formula	symmetry	functional	energy of formation [eV/atom]
BaSn2S3	P-3m1	PBEsol	-1.0
WMoSi2C4	P3m1	PET-OMat-S (machine-learned potential)	0.2